RPBE//r²SCAN+rVV10 run on β-Si3N4(0001) with 6.0 NH2 and 6.0 NH per nm², reaction N-H* + Sn(tBu)(NMe2)3 → N-Sn(tBu)(NMe2)2* + HNMe2 (first ligand exchange), 1.50 nm² cell (remark: r2SCAN+rVV10 missed its lab check on barriers; includes a rearrangement after desorption) finished: maximum rise in energy from any state to a later one on the full reaction and desorption profile = 2.41 eV